Within DFT (r2SCAN), the (21-31) twin boundary in A3 Hf (remark: may depend on the cell's size; the boundary is a wide layer) is found to have a minimum Hf-Hf distance of 2.79 Å.
the reaction CH3NCH2CH* → CH3N* + CH2CH* on Ni/Si-terminated NiSi(111) was studied in RPBE//rev-vdW-DF2, where its forward barrier Ea,fwd, referenced to the adsorbed reactant equals 1.44 eV.
Within rev-vdW-DF2, the dissociation of adsorbed CH3CH2C into adsorbed CH3CHC and H on Mo(321) is found to have a stretched C-H bond length in the TS geometry (bond breaking) of 1.55 Å, a rigid-slab imaginary frequency at the first-order saddle point, given as a positive number of 863 cm-1, a net Bader charge of the adsorbate at the transition state of -1.16 e and a zero-point energy contribution to the forward activation barrier of -0.12 eV.
the reaction CCCCC* → CCC* + C2* on Si-terminated CoSi2(111) was studied in optB88-vdW//rev-vdW-DF2 (remark: the same calculation in rev-vdW-DF2 missed its lab check; the surface itself rearranges), where its forward barrier Ea,fwd, referenced to the adsorbed reactant equals 1.51 eV.